Simulation summary

DFT-r2SCAN predicts that Ba₆Ti₅S₁₅F (space group C222₁) has a net magnetic moment μ of 0.0 μB/atom.
r2SCAN+rVV10 predicts that Tl₃Pa₂PuTe₆ (space group C2/m) has an energy above the convex hull of 27 meV/atom, a cohesive energy per atom of 4.15 eV atom⁻¹, a ρ_calc of 8.35 g/cm3 and a formation enthalpy with spin-orbit coupling of -0.806 eV atom⁻¹.
DFT-r2SCAN gives Fe4Pd3Pt (space group Pmma) a magnitude of the Fe spin magnetic moment with spin-orbit coupling of 3.26 μB, a magnitude of the Pd spin magnetic moment with spin-orbit coupling of 0.36 μB, a magnitude of the Pt spin magnetic moment with spin-orbit coupling of 0.41 μB and a net spin magnetisation including spin-orbit coupling of 13.97 μB per formula unit.
r2SCAN+rVV10 predicts that Cs2GeCl5F (space group I4mm) has a 3p-projected electron count per Cl site in the occupied bands of 5.5, a centroid of the occupied Cl 3p PDOS (E_VBM = 0) of -1.34 eV, a 2p-projected electron count per F site in the occupied bands of 5.6 and a centroid of the occupied F 2p PDOS (E_VBM = 0) of -3.17 eV.
DFT-HSE06 gives C₁₀H₁₁BrO₃ (space group Cc) a calculated minimum direct band gap of 4.86 eV and a calculated band gap with SOC of 4.85 eV.
DFT-r2SCAN gives Na₂Th(PO₄)₂ (space group C2/c) a rate of change of the band gap with pressure of 6.7 meV/GPa, a calculated band gap volume deformation potential of -0.35 eV, a calculated slope of the minimum direct gap vs. ln(V/V_0) of -0.27 eV and a hydrostatic bulk modulus of 52.6 GPa.
DFT-r2SCAN gives Sc₂Mo₄Si₅ (space group Ibam) an imaginary part of the interband dielectric function at 0.5 eV of 30, an imaginary part of the interband dielectric function at 0.75 eV of 25, an imaginary part of the interband dielectric function at 1 eV of 25, an imaginary part of the interband dielectric function at 1.25 eV of 24, an imaginary part of the interband dielectric function at 1.5 eV of 25 and an imaginary part of the interband dielectric function at 2 eV of 25.
r2SCAN+rVV10 gives Ba₁₀Bi₄O₃ (space group I4/mmm) an imaginary part of the interband dielectric function at 0.5 eV of 23, an imaginary part of the interband dielectric function at 0.75 eV of 9.5, an imaginary part of the interband dielectric function at 1 eV of 3.6, an imaginary part of the interband dielectric function at 1.25 eV of 1.8, an imaginary part of the interband dielectric function at 1.5 eV of 1.0 and an imaginary part of the interband dielectric function at 2 eV of 3.9.